First-principles data

compound; space group; method; remark; top optical phonon [cm-1]
orthorhombic TlCuO; Cmme; SevenNet-0 (machine-learned potential); "doubtful: it relaxed to a cell whose proportions differ from the given one's by over 8%; without LO-TO splitting"; 783